Task: estimate the LDA result for FeNi3S4 [P-43m] (+3% biaxial strain in the (001) plane).
Answer: density of states within about 0.2 eV of the Fermi level 0.602 states/eV per atom, spin polarisation near the Fermi level 40.11 % and largest spin moment on one atom 0.752 μB

Q: What does HSE06 give for rock-salt gallium monotelluride [Fm-3m] (uniaxial strain ε = +1.5% along [001])?
A: The density of states within about 0.2 eV of the Fermi level is 0.380 states/eV per atom, the mean Fermi velocity is 11.41 10⁵ m/s, the energy relative to the unstrained cell is -1.253 meV/atom and the uniaxial stress, positive in tension is -0.987 GPa.

Task: estimate the HSE06 result for Pd4NiCuGa2 [P4/mmm].
Answer: density of states within about 0.2 eV of the Fermi level 0.300 states/eV per atom

Q: What does r2SCAN give for MnMoPtNi [Pmmm] (remark: doubtful)?
A: The density of states within about 0.2 eV of the Fermi level is 0.578 states/eV per atom, the mean Fermi velocity is 3.045 10⁵ m/s, the spin polarisation near the Fermi level is -52.66 % and the largest spin moment on one atom is 3.275 μB.

Task: estimate the TM result for Pt3Si [C2/m] ((100) biaxial strain, ε_∥ = -3%, ε_⊥ = 0).
Answer: density of states within about 0.2 eV of the Fermi level 0.209 states/eV per atom

Q: What does r2SCAN give for TaOsAgO6 [P312] (+1% biaxial strain parallel to (0001))?
A: The density of states within about 0.2 eV of the Fermi level is 0.242 states/eV per atom, the spin polarisation near the Fermi level is 99.75 %, the largest spin moment on one atom is 1.603 μB, the energy relative to the unstrained cell is 2.069 meV/atom and the mean in-plane stress, positive in tension is 2.871 GPa.

Q: What does r2SCAN give for UNiP2 [P4/nmm] ((001) biaxial strain, ε_∥ = +1.5%, ε_⊥ = 0)?
A: The density of states within about 0.2 eV of the Fermi level is 0.683 states/eV per atom, the spin polarisation near the Fermi level is 65.95 % and the largest spin moment on one atom is 1.748 μB.

Task: estimate the MS1 result for MgPd2Ag [P4/mmm] (remark: doubtful: it relaxed to a cell whose proportions differ from the given one's by over 8%).
Answer: density of states within about 0.2 eV of the Fermi level 0.384 states/eV per atom and mean Fermi velocity 6.297 10⁵ m/s

Q: What does LDA give for 1T-silicon ditelluride?
A: The density of states within about 0.2 eV of the Fermi level is 0.493 states/eV per atom and the mean Fermi velocity is 5.205 10⁵ m/s.

Task: estimate the HISS result for SrLaRu2Ge2 [P4mm] (+4.5% shear strain between [100] and [001]).
Answer: density of states within about 0.2 eV of the Fermi level 0.537 states/eV per atom, energy relative to the unstrained cell 4.092 meV/atom and shear stress 1.269 GPa

Task: estimate the LAK result for dicobalt silicide [P63/mmc].
Answer: density of states within about 0.2 eV of the Fermi level 0.690 states/eV per atom

Task: estimate the LDA result for MoRu3Si2 [P4/mmm].
Answer: density of states within about 0.2 eV of the Fermi level 0.419 states/eV per atom

Q: What does OFR2 give for Fe3CoN4 [P-43m] (+0.5% biaxial strain in the (001) plane)?
A: The density of states within about 0.2 eV of the Fermi level is 0.475 states/eV per atom, the energy relative to the unstrained cell is 0.383 meV/atom and the mean in-plane stress, positive in tension is 1.447 GPa.

Task: estimate the TASK result for β-molybdenum monoboride (+1% biaxial strain parallel to (100)).
Answer: density of states within about 0.2 eV of the Fermi level 0.414 states/eV per atom and mean Fermi velocity 6.183 10⁵ m/s

Q: What does r2SCAN-L give for Hf2ZrCo [Cmc21] (-2.4% uniaxial strain along [100])?
A: The density of states within about 0.2 eV of the Fermi level is 1.178 states/eV per atom.

Q: What does OFR2 give for Ca5PdCu4 [P4/mmm]?
A: The density of states within about 0.2 eV of the Fermi level is 0.606 states/eV per atom.